DFT results

Task: estimate the G₀W₀@r2SCAN + r2SCAN relaxation energies result for the point defect Moᵢ in 3C-carborundum (remark: a lower state may be missing; less sure for a partly filled d or f shell; not converged with the cell's size; not checked against measurements).
Answer: E(2+/+) - E_VBM 1.08 eV and E(+/0) - E_VBM 1.86 eV

Q: What does DD-r2SCAN give for the Hᵢ–Sn_Si complex in c-elemental silicon (M_tot = 1 μ_B at q = 0, M_tot = 0 μ_B at q = -1) (remark: one charge is never the lowest (negative U))?
A: The E(0/-) - E_VBM is 0.58 eV and the E_CBM - E(0/-) is 0.56 eV.

Task: estimate the HSE06 on r2SCAN geometries result for an extra Sb atom in organosilicate glass (SiCOH) with CH₂ as a quarter of its bridges (most stable site in each amorphous cell, cell-averaged) (remark: not checked against measurements; the glass is a bond-switching model).
Answer: E(2+/+) - E_VBM 0.36 eV, E(+/0) - E_VBM 2.42 eV and E(0/-) - E_VBM 4.73 eV

Q: What does r2SCAN with HSE06 band edges + a polaron self-interaction correction give for the point defect La_Zr in monoclinic ordered Hf₀.₅Zr₀.₅O₂ (space group P2₁) (ordered alloy) (remark: less sure for a partly filled d or f shell; the host's gap may be too narrow; this method missed its lab check)?
A: The E(0/-) - E_VBM is 0.89 eV and the E_CBM - E(0/-) is 4.82 eV.

Task: estimate the HSE06 result for interstitial As in FeSi-type RuSi (space group P213) (remark: an unsure finite-size correction; not converged with the cell's size; a lower state may be missing; spin-orbit coupling matters here, and is left out; a less sure level; the guest may have taken a host atom's site; this method missed its lab check).
Answer: E(+/0) - E_VBM 0.44 eV and E_CBM - E(+/0) 0.31 eV

Q: What does r2SCAN with HSE06 band edges give for the point defect Siᵢ in rhombohedral Pb₂ZrTiO₆ (lead zirconate titanate 50/50) (space group R3m) (remark: a lower state may be missing; the host's gap is unsure)?
A: The E(4+/2+) - E_VBM is 2.97 eV and the E_CBM - E(4+/2+) is 0.90 eV.

Task: estimate the r2SCAN+rVV10 with HSE06 band edges result for the point defect Sb_Zn in sphalerite zinc telluride (remark: spin-orbit coupling matters here, and is left out).
Answer: E(+/0) - E_VBM 1.30 eV, E_CBM - E(+/0) 1.02 eV, E(0/-) - E_VBM 1.69 eV and E_CBM - E(0/-) 0.63 eV

Q: What does HISS give for the point defect v_In in c-diindium trioxide (In site, CN = 6 (O), d_avg = 2.19 Å, M = 2 μB (q = +1), 1 μB (q = 0)) (remark: the same atoms are lower as another defect; this method missed its lab check)?
A: The E(+/0) - E_VBM is 1.37 eV and the E_CBM - E(+/0) is 2.18 eV.

Q: What does rev-vdW-DF2 give for W-substitutional Na in freestanding ML 2H-WSe₂ (remark: such values missed their lab check)?
A: The E(+/0) - E_VBM is -0.01 eV, the E_CBM - E(+/0) is 1.61 eV, the vacuum-referenced (+1/0) charge transition level is -5.32 eV, the E(0/-) - E_VBM is 0.81 eV, the E_CBM - E(0/-) is 0.79 eV and the vacuum-referenced (0/-1) charge transition level is -4.50 eV.

Q: What does DD-RSH-CAM give for the point defect Hf_Mo in rhombohedral moly disulfide (remark: spin-orbit coupling matters here, and is left out; less sure for a partly filled d or f shell)?
A: The E(-/2-) - E_VBM is 0.58 eV and the E_CBM - E(-/2-) is 0.80 eV.

Task: estimate the HSE06 on r2SCAN geometries result for an interstitial Cu atom in amorphous hydrogenated silicon carbonitride, a-SiCN:H, containing 21 at.% H (most stable site in each amorphous cell, cell-averaged) (remark: not checked against measurements; the glass is a bond-switching model; the guest binds to a flaw of the glass in some cells; an electronic state is unsure; inside a band).
Answer: E(2+/+) - E_VBM -0.20 eV

Task: estimate the HSE06 result for N on O's site next to N on O's site in hexagonal La2O3 (space group P-3m1) (in its lowest form at each charge) (remark: the pair may not be bound; not checked against measurements).
Answer: E(2+/2-) - E_VBM 3.00 eV, pressure coefficient of the (+2/-2) charge transition level with respect to the valence band edge -13 meV/GPa and shift per unit pressure of the (+2/-2) trap depth measured from the conduction band edge, E_C − E_T 18 meV/GPa

Q: What does r2SCAN with HSE06 band edges give for the point defect Taᵢ in tetragonal ordered Ge₀.₂₅Si₀.₇₅ (space group P4̄m2) (ordered alloy) (remark: a lower state may be missing; spin-orbit coupling matters here, and is left out; less sure for a partly filled d or f shell; this method missed its lab check)?
A: The E(+/0) - E_VBM is 0.51 eV and the E_CBM - E(+/0) is 0.42 eV.

Task: estimate the r2SCAN with HSE06 band edges result for the point defect Li_Si in alpha-trisilicon tetranitride (6c Wyckoff site, 4 N neighbors, mean distance 1.74 Å) (remark: the host's gap may be too narrow).
Answer: E(0/-) - E_VBM 1.15 eV and E_CBM - E(0/-) 4.98 eV

Q: What does DD-RSH-CAM give for the point defect Taᵢ in wurtzite aluminium nitride (remark: a lower state may be missing; the guest may have taken a host atom's site; spin-orbit coupling matters here, and is left out; less sure for a partly filled d or f shell; a charge may not be stable; this method missed its lab check)?
A: The E(4+/3+) - E_VBM is 2.19 eV and the E_CBM - E(4+/3+) is 4.21 eV.

Q: What does HSE06 give for the point defect Sn_Se in cubic zinc monoselenide (remark: the host's gap may be too narrow)?
A: The E(0/-) - E_VBM is 1.76 eV and the E_CBM - E(0/-) is 0.66 eV.

Task: estimate the DD-r2SCAN result for the point defect Auᵢ in baddeleyite-type hafnium(IV) oxide (M_tot = 1 μ_B at q = 0, M_tot = 0 μ_B at q = -1) (remark: one charge is never the lowest (negative U)).
Answer: E(0/-) - E_VBM 4.02 eV and E_CBM - E(0/-) 2.57 eV

Task: estimate the r2SCAN+rVV10 on r2SCAN geometries result for an extra Ir atom in amorphous SiO2 (mean over cells' lowest sites) (remark: not checked against measurements; a learned potential made the glass; inside a band).
Answer: E(3+/2+) - E_VBM -0.59 eV

Q: What does r2SCAN+rVV10 give for OH-substituted 1T-ZrS₂ single layer, OH on the S sublattice, free-standing (remark: depends on the cell's size; such values missed their lab check)?
A: The E(0/-) - E_VBM is 1.97 eV, the E_CBM - E(0/-) is -0.44 eV and the vacuum-referenced (0/-1) charge transition level is -4.83 eV.

Q: What does HSE06 give for Ga on Li's site in ferroelectric LiNbO3 (space group R3c) (remark: the host's gap is unsure)?
A: The E(2+/+) - E_VBM is 4.59 eV and the E_CBM - E(2+/+) is 0.64 eV.

Q: What does HSE06 give for an adatom of S on free-standing monolayer WS2 (2H) under 2% biaxial compression (remark: such values missed their lab check)?
A: The E(0/-) - E_VBM is 2.67 eV, the E_CBM - E(0/-) is -0.12 eV and the vacuum-referenced (0/-1) charge transition level is -3.36 eV.

Q: What does HSE06 give for the point defect W_Ta in anosovite-type tritantalum pentanitride (site 8f (6 × N, mean bond length 2.09 Å)) (remark: spin-orbit coupling matters here, and is left out; less sure for a partly filled d or f shell)?
A: The E(+/0) - E_VBM is 2.19 eV and the E_CBM - E(+/0) is 0.08 eV.

Task: estimate the HSE06 result for substitutional Ti on the P site in freestanding single-layer black phosphorus (remark: such values missed their lab check).
Answer: E(+/0) - E_VBM -0.30 eV, E_CBM - E(+/0) 1.89 eV, vacuum-referenced (+1/0) charge transition level -5.75 eV, E(0/-) - E_VBM 1.64 eV, E_CBM - E(0/-) -0.04 eV and vacuum-referenced (0/-1) charge transition level -3.82 eV

Q: What does rev-vdW-DF2 give for free-standing 1T-HfS₂ monolayer with Si at the Hf site (remark: such values missed their lab check)?
A: The E(2+/0) - E_VBM is -0.36 eV, the E_CBM - E(2+/0) is 1.58 eV and the vacuum-referenced (+2/0) charge transition level is -6.88 eV.

Q: What does DD-r2SCAN give for the point defect v_O in zircon-type hafnium(IV) silicate (M_tot = 0 μ_B at q = 0, M_tot = 1 μ_B at q = -1) (remark: one charge is never the lowest (negative U))?
A: The E(0/-) - E_VBM is 7.21 eV and the E_CBM - E(0/-) is 1.38 eV.

Task: estimate the DD-RSH-CAM result for the point defect Wᵢ in zircon (ZrSiO₄) (remark: a lower state may be missing; spin-orbit coupling matters here, and is left out; less sure for a partly filled d or f shell; the carriers may be the host's own; a charge may not be stable; this method missed its lab check).
Answer: E(2-/4-) - E_VBM 7.12 eV and E_CBM - E(2-/4-) 0.85 eV

Q: What does r2SCAN+rVV10 give for Sb adsorbed on free-standing monolayer 1T-PtS₂ (remark: such values missed their lab check)?
A: The E(2+/+) - E_VBM is -0.51 eV, the E_CBM - E(2+/+) is 2.57 eV, the vacuum-referenced (+2/+1) charge transition level is -7.19 eV, the E(+/0) - E_VBM is 0.55 eV, the E_CBM - E(+/0) is 1.51 eV and the vacuum-referenced (+1/0) charge transition level is -6.13 eV.

Q: What does G₀W₀@r2SCAN + r2SCAN+rVV10 relaxation energies give for the point defect Sb_B in hexagonal boron nitride (remark: a charge may not be stable; an unsure finite-size correction; the host's gap may be too narrow; not converged with the cell's size; not checked against measurements)?
A: The E(2+/+) - E_VBM is 0.42 eV.

Q: What does r2SCAN give for the point defect Cd_Si in zinc blende Si₀.₅Ge₀.₅ (ordered-alloy cell, N↑ − N↓ equivalent to 1 μB with defect charge -1 and 0 μB with defect charge -2) (remark: less sure for a partly filled level; this method missed its lab check)?
A: The E(-/2-) - E_VBM is 0.42 eV and the E_CBM - E(-/2-) is 0.35 eV.

Task: estimate the r2SCAN result for the point defect Nᵢ in monoclinic InGaZnO₄ (indium gallium zinc oxide) (space group P2/m) (ordered-cation model, N↑ − N↓ equivalent to 2 μB at q = +1 and 1 μB at q = 0, q = +1 not in its lowest-energy configuration but a metastable one) (remark: one charge is never the lowest (negative U); this method missed its lab check).
Answer: E(+/0) - E_VBM 0.94 eV and E_CBM - E(+/0) 0.85 eV

Task: estimate the HSE06 result for the point defect I_Ge in diamond-cubic germanium (remark: an unsure finite-size correction; spin-orbit coupling matters here, and is left out; this method missed its lab check).
Answer: E(+/0) - E_VBM 0.59 eV and E_CBM - E(+/0) 0.17 eV

Q: What does r2SCAN+rVV10 on r2SCAN geometries give for an interstitial Na in p-OSG (SiCOH), CH3/Si = 2/3 (most stable site in each amorphous cell, cell-averaged) (remark: not checked against measurements; the glass is a bond-switching model)?
A: The E(+/0) - E_VBM is 5.15 eV.